First-principles data

Compound	Symmetry	Theory	Result
Be1 Lu1 Rb1 S3	Cmcm, #63	DFT-r2SCAN	electron effective mass 0.60 electron masses
CoZr2S4	Cm	DFT-r2SCAN	elastic constant (C44) 49.5 GPa; elastic constant (C55) 48.2 GPa; elastic constant (C66) 23.2 GPa; elastic constant (C15) -4.0 GPa; elastic constant (C25) 2.4 GPa; elastic constant (C35) -16.4 GPa
Cd1 O6 Ru1 Tl2	R3, #146	DFT-HSE06	computed band gap 0.0 eV
Si1 Zr8	I4/mmm, #139	DFT-r2SCAN	shear modulus 37.2 GPa; Young's modulus 99.5 GPa; Poisson ratio 0.34; density 6.43 g/cm³; hydrostatic bulk modulus 101 GPa; universal anisotropy index 0.65
Ca1 Pa1 S6 Sc2	R3, #146	DFT-r2SCAN	energy above hull 60 meV/atom; cohesive energy 5.53 eV/atom; density 3.90 g/cm³; formation energy with spin-orbit coupling -2.108 eV/atom
Au5 Y1	P-62m, #189	DFT-r2SCAN	permittivity at 633 nm (ε1) -4.8; permittivity at 633 nm (ε2) 13
Cr1 Na1 P2 S6	P2_1/c, #14	DFT-r2SCAN	largest spin moment within a sphere 2.70 μB; best other order less best altermagnet -32 meV per magnetic atom
In1 Ru3 Y4	P4/mmm, #123	DFT-r2SCAN	formation energy -0.4 eV per atom